Computed values

According to PET-OMat-S (machine-learned potential), the (110) CaYAgAl surface (F4̄3m, cubic) (10.2 Å thick layer) has a surface energy γ of 0.75 J m-2.
According to HSEsol, a neutral aluminum monovacancy (V(Al)) (12-fold site) in CaPd₄Al₆ (P6̄m2, hexagonal) (33 atoms per supercell) has a D(E) averaged from about 0.4 eV below to about 0.4 eV above EF of 0.318 states/eV per atom.
According to r²SCAN+rVV10, Pt₄Cu (I4/m, tetragonal) has an atomic volume of 14.5 Å³/atom.
According to HISS, Bi₂Ge₃O₉ (P6₃/m, hexagonal) has a calculated widest band gap in the vicinity of the Fermi level of 5.512 eV and a calculated energy gap between occupied and unoccupied states of 5.512 eV.
At the AM05 level, a neutral germanium monovacancy (V(Ge)) (site 4 of 7) in Ge₁₁Si (R3, rhombohedral) (supercell of 48 atoms, under silicon-rich conditions) (remark: doubtful: it includes the strain energy of another functional's geometry) shows a formation enthalpy of 2.25 eV.
According to DD-RSH-CAM, a neutral tellurium antisite on the zinc site (Te(Zn)) in KLiZnTe₂ (I4̄m2, tetragonal) (25 atoms per supercell) has a calculated widest band gap in the vicinity of the Fermi level of 1.862 eV and a calculated energy gap between occupied and unoccupied states of 1.862 eV.
According to PET-OMat-S (machine-learned potential), the (101) Cu₂SiSe₄ surface (I4̄2m, tetragonal) (9.5 Å thick layer) has a surface energy γ of 0.24 J m-2.
According to DFT-PBEsol, silicon on the molybdenum site (Si(Mo)) in MoAl₅ (C2/c, monoclinic) (site fraction 1/6) has a D(E) averaged from about 0.4 eV below to about 0.4 eV above EF of 0.352 states/eV per atom.
According to PET-OMat-S (machine-learned potential), the (111) surface of Fe2Rh6B (Fm-3m) (8.9 Å film) has a surface energy γ of 1.95 J m-2.
At the DFT-HSE06 level, ordered AlAs₀.₈Sb₀.₂ (Cm, monoclinic) shows a calculated widest band gap in the vicinity of the Fermi level of 1.687 eV and a calculated energy gap between occupied and unoccupied states of 1.687 eV.
At the DFT-HSE06 level, the (001) surface of Y4Ga2N (I4/mmm) (7.4 Å film) (remark: doubtful: it includes the strain energy of another functional's geometry) shows a surface energy γ of 0.75 J m-2.
According to DFT (LDA), a neutral copper interstitial defect (Cuᵢ) in Cs₂ZnSi (Cmcm, orthorhombic) (32 atoms per supercell) (remark: doubtful) has a total spin magnetic moment of the cell of 0.484 μ_B and a maximum local spin moment of 0.161 μ_B.
According to DFT-HSE06, the (001) CoCu₃Sn₆ surface (P2₁/c, monoclinic) (18.2 Å thick layer) has a calculated E_gap of 0.00 eV.
According to SOGGA, Fe₄Co₃PtNi₂ (P4mm, tetragonal) has a calculated E_gap of 0.00 eV.
According to DFT-PBEsol, Ag₄GeSb₃Te₈ (R3̄m, rhombohedral) has a single-crystal elastic constant C33 of 78.78 GPa, a single-crystal elastic constant C44 of 31.25 GPa and an isotropic Poisson ratio (VRH) of 0.336.
At the DFT-r2SCAN level, Ga substituting for Ge (next to 2 Ge and 6 Sc) in ScGe2 (Cmcm) (1 in 36) shows a substitutional energy of 0.29 eV.